formula	theory	remark	result
K0.5Na0.5SbO3/SrTiO3 on La0.5Y0.5Ga0.25Sc0.75O3(001)	a dielectric-dependent hybrid+SOC	this method failed a lab check: barrier for electrons	conduction band step from K0.5Na0.5SbO3 to SrTiO3 2.07 eV
In0.5625Al0.1875Ga0.25As/InAs0.125P0.875 heterostructure, strained to InP (001)	HSE06+SOC	-	conduction band step from In0.5625Al0.1875Ga0.25As to InAs0.125P0.875 0.0857 eV; valence band step from InAs0.125P0.875 to In0.5625Al0.1875Ga0.25As 0.267 eV; calculated band gap Eg of In0.5625Al0.1875Ga0.25As 0.882 eV; calculated band gap Eg of InAs0.125P0.875 1.23 eV
Ge/Si0.8125Ge0.1875 heterostructure, strained to Si0.375Ge0.625 (110)	HSE06+SOC	-	conduction band step from Ge to Si0.8125Ge0.1875 -0.310 eV; valence band step from Si0.8125Ge0.1875 to Ge 0.660 eV; calculated band gap Eg of Ge 0.602 eV; calculated band gap Eg of Si0.8125Ge0.1875 0.952 eV
In0.9375Al0.0625As/In0.25Al0.75Sb on In0.25Al0.75Sb(110)	HSE06+SOC	a layer has next to no gap	conduction band step from In0.9375Al0.0625As to In0.25Al0.75Sb 1.64 eV; valence band step from In0.25Al0.75Sb to In0.9375Al0.0625As -0.211 eV; calculated band gap Eg of In0.9375Al0.0625As -0.0173 eV; calculated band gap Eg of In0.25Al0.75Sb 1.41 eV
Al0.625Ga0.375N/Al0.1875Ga0.8125N heterostructure, strained to Al0.625Ga0.375N (0001)	HSE06+SOC	-	conduction band step from Al0.625Ga0.375N to Al0.1875Ga0.8125N -0.538 eV; calculated band gap Eg of Al0.625Ga0.375N 4.61 eV; calculated band gap Eg of Al0.1875Ga0.8125N 3.66 eV
In0.5Al0.0625Ga0.4375As/Al0.5625Ga0.4375As0.4375Sb0.5625 on InP(001)	HSE06+SOC	-	conduction band step from In0.5Al0.0625Ga0.4375As to Al0.5625Ga0.4375As0.4375Sb0.5625 0.972 eV; valence band step from Al0.5625Ga0.4375As0.4375Sb0.5625 to In0.5Al0.0625Ga0.4375As -0.265 eV; calculated band gap Eg of In0.5Al0.0625Ga0.4375As 0.742 eV; calculated band gap Eg of Al0.5625Ga0.4375As0.4375Sb0.5625 1.45 eV
GaAs0.5Sb0.5/In0.0625Al0.9375As on In0.0625Ga0.9375As(001)	HSE06+SOC	-	conduction band step from GaAs0.5Sb0.5 to In0.0625Al0.9375As -0.0553 eV; valence band step from In0.0625Al0.9375As to GaAs0.5Sb0.5 1.16 eV; calculated band gap Eg of GaAs0.5Sb0.5 0.861 eV; calculated band gap Eg of In0.0625Al0.9375As 1.96 eV
InAs/In0.6875Al0.3125As0.1875Sb0.8125 heterostructure, strained to GaSb (001)	HSE06+SOC	-	conduction band step from InAs to In0.6875Al0.3125As0.1875Sb0.8125 0.868 eV; valence band step from In0.6875Al0.3125As0.1875Sb0.8125 to InAs -0.543 eV; calculated band gap Eg of InAs 0.263 eV; calculated band gap Eg of In0.6875Al0.3125As0.1875Sb0.8125 0.587 eV
Ge/Si0.375Ge0.625 heterostructure, strained to Si0.5Ge0.5 (001)	HSE06+SOC	-	conduction band step from Ge to Si0.375Ge0.625 -0.136 eV; valence band step from Si0.375Ge0.625 to Ge 0.391 eV; calculated band gap Eg of Ge 0.681 eV; calculated band gap Eg of Si0.375Ge0.625 0.936 eV
In0.5625Ga0.4375As0.875P0.125/In0.25Al0.6875Ga0.0625As heterostructure, strained to InP (001)	HSE06+SOC	-	conduction band step from In0.5625Ga0.4375As0.875P0.125 to In0.25Al0.6875Ga0.0625As 0.742 eV; valence band step from In0.25Al0.6875Ga0.0625As to In0.5625Ga0.4375As0.875P0.125 0.250 eV; calculated band gap Eg of In0.5625Ga0.4375As0.875P0.125 0.707 eV; calculated band gap Eg of In0.25Al0.6875Ga0.0625As 1.70 eV
GaAs0.125Sb0.875/AlAs heterostructure, strained to In0.425Ga0.575As (110)	HSE06+SOC	-	conduction band step from GaAs0.125Sb0.875 to AlAs 0.0866 eV; valence band step from AlAs to GaAs0.125Sb0.875 1.38 eV; calculated band gap Eg of GaAs0.125Sb0.875 0.378 eV; calculated band gap Eg of AlAs 1.85 eV
Ge0.90625Sn0.09375/Si0.46875Ge0.53125 on Si0.5Ge0.5(001)	HSE06+SOC	-	conduction band step from Ge0.90625Sn0.09375 to Si0.46875Ge0.53125 -0.116 eV; valence band step from Si0.46875Ge0.53125 to Ge0.90625Sn0.09375 0.696 eV; calculated band gap Eg of Ge0.90625Sn0.09375 0.385 eV; calculated band gap Eg of Si0.46875Ge0.53125 0.965 eV